1. rhombohedral ordered PbHf0.5Zr0.5O3 (R3m, rhombohedral), neutral O vacancy (V_{O}) (3-fold site), 30-atom cell: DFT (PBE) average outward displacement of the defect's nearest neighbors -0.018 Å, maximum host-atom displacement 0.442 Å
2. monoclinic NbS4W (Pm, monoclinic), free-standing 2D crystal, 2 layers: DFT (LDA) density of states N(E) averaged over approximately E_F ± 0.2 eV 0.484 states/eV per atom
3. rhombohedral C2HfSi (R3m, rhombohedral), neutral Hf vacancy (V_{Hf}), 28-atom cell, from the pure elements: RPBE (remark: doubtful: it includes the strain energy of another functional's geometry) formation energy E_f 6.81 eV
4. tetragonal Co2Si2Th (I4/mmm, tetragonal), As substitutional on Si (As_{Si}), 1 in 10: DFT (PBEsol) (remark: doubtful: the average over energy may be far from the value at the Fermi level itself, and can even change the other way) spin polarization near the Fermi level 15.18 %
5. trigonal ordered CdS0.5Se0.5 (P3m1, trigonal), neutral Cd vacancy (V_{Cd}) (next to 4 S), 32-atom cell, from the pure elements: DFT (r2SCAN) formation energy E_f 4.34 eV
6. rhombohedral Al4NiPt3 (R3, rhombohedral), Co substitutional on Ni (Co_{Ni}), 1 in 4: MACE-MPA-0 (machine-learned potential) ΔE_sub 0.35 eV
7. antifluorite Mg2Ge (Fm-3m), Zn substituting for Mg, 1 in 16: DFT (PBE) unit-cell parameter a 6.398 Å, mean dopant–neighbour distance over the 4 closest atoms 2.747 Å, atomic volume change ΔΩ/Ω_0 -1.010 %
8. TiVSi4 (P2/c): MACE-MPA-0 (machine-learned potential) atomic volume 13.2 Å³ per atom